compound; symmetry; system; method; remark; result
MoP2; C2/m; -; HSE06; -; formation energy per atom -0.6 eV atom⁻¹
BiAg₂F₈; C2/m, No. 12; -; OFR2; -; calculated VBM–CBM gap 0.0 eV
InSc₂S; R3̄m, No. 166; -; HSE06; without LO-TO splitting; top zone-centre optical mode 365 1/cm
Ti10B5CSi4; Pm; +0.5% uniaxial strain along [100]; r2SCAN+D3(BJ); -; "density of electronic states g(E) within roughly 0.4 eV on either side of the Fermi level 0.434 states/eV per atom; ΔE vs. the undeformed cell 0.117 meV/atom; σ (uniaxial, tension positive) 0.853 GPa"
ZnTi₂N; P6₃/mmc, No. 194; -; LAK; -; density of electronic states g(E) within roughly 0.2 eV on either side of the Fermi level 0.451 states/eV per atom
γ-ZrH; -; (001) in-plane biaxial strain of +0.8%; r2SCAN; -; "ΔE vs. the undeformed cell 0.833 meV/atom; half-trace of the in-plane stress tensor (compression negative) 1.423 GPa"
Bi₄In₂CuAu; P3m1, No. 156; -; r2SCAN; -; average volume per atom 28 Å^3/atom
CrZrSb; Pnma, No. 62; -; PBEsol+U; -; magnetization M 0.0 μB per atom
ordered In₀.₆Al₀.₄As₀.₄Sb₀.₆; R3m, No. 160; (0001) in-plane biaxial strain of -1%; PET-OMAD-S (machine-learned potential); -; average volume per atom 29 Å^3/atom
1T-VS₂; -; at 3 GPa; rev-vdW-DF2; -; average volume per atom 16 Å^3/atom
ordered In₀.₇₅Ga₀.₂₅Te₀.₂₅Se₀.₇₅; R3m, No. 160; -2.4% uniaxial deformation along [112̄0]; rev-vdW-DF2; -; average volume per atom 30 Å^3/atom
Ni₄Ru₅Nb₃; Pmmm, No. 47; (100) in-plane biaxial strain of -3%; r2SCAN; -; average volume per atom 13 Å^3/atom